r²SCAN+rVV10 with HSE06 band edges predicts that R-3m Bi2Te2Se(0001) on P63/mmc Na3As(0001) has a VBO (Bi2Te2Se − Na3As) of -0.924 eV and a CBO (Bi2Te2Se − Na3As) of -1.34 eV.
r²SCAN+rVV10 with HSE06 band edges gives the Pnma YCuS2(100)/Fm-3m RbF(100) interface a VBO (YCuS2 − RbF) of 4.12 eV and a CBO (YCuS2 − RbF) of -0.971 eV.
r²SCAN+rVV10 with HSE06 band edges predicts that the F-43m InSb(110)/P-4m2 InGaP2(112) [zincblende (110)] interface has a VBO (InSb − InGaP2) of 0.698 eV and a CBO (InSb − InGaP2) of -0.994 eV.
r²SCAN+rVV10 with HSE06 band edges gives the R3m GeTe(11-20)/R-3m CdCl2(0001) interface a VBO (GeTe − CdCl2) of 4.12 eV and a CBO (GeTe − CdCl2) of -0.0341 eV.
r²SCAN+rVV10 with HSE06 band edges gives the R-3m BaTiF6(01-12)/F-43m InP(110) interface a VBO (BaTiF6 − InP) of -5.34 eV and a CBO (BaTiF6 − InP) of -0.0867 eV.
r²SCAN+rVV10 with HSE06 band edges gives P4/mmm K2PtCl4(100) on P63mc CdS(10-10) a VBO (K2PtCl4 − CdS) of 0.310 eV and a CBO (K2PtCl4 − CdS) of 1.19 eV.
r²SCAN+rVV10 with HSE06 band edges predicts that the I4/mmm Dy2O2Te(103)/Fd-3m Ge(110) interface (remark: 4f levels left out) has a VBO (Dy2O2Te − Ge) of -1.24 eV and a CBO (Dy2O2Te − Ge) of -0.244 eV.
r²SCAN+rVV10 with HSE06 band edges predicts that the P3121 Se(10-10)/C2/c BiVO4(11-1) interface, lattice match 2 has a VBO (Se − BiVO4) of 1.03 eV and a CBO (Se − BiVO4) of -0.529 eV.